DFT results

## La2GaSn2 (space group C2/m)
r2SCAN results
interband ε$_2$ averaged over 800–2500 nm: 26

## KNa2NiO2 (space group P21/c)
r2SCAN results
magnitude of e²qQ/h at the Ni site: 66.6 MHz
highest NQR transition frequency for Ni: 38.2 MHz